DFT results

## clean (100)-oriented TiN surface, H2 adsorbed on a full inhibitor layer of methanesulfonic acid (bound by MeSO3H → CH3SO3* + ½ H2; 5.6 per nm²), 1.78 nm² cell
rev-vdW-DF2//r²SCAN+rVV10 results
remark: r2SCAN+rVV10 missed its lab check on layers' densities and losses
molecular adsorption energy (negative if bound): -0.06 eV

## a-HfO<sub>2</sub> with an OH site density of 6.7 sites/nm², bis(cyclopentadienyl)dihydridomolybdenum adsorbed, 1.19 nm² cell
optB88-vdW//r²SCAN+rVV10 results
remark: not checked against measurements; one patch of a glass that a learned potential made
molecular adsorption energy (negative if bound): -1.42 eV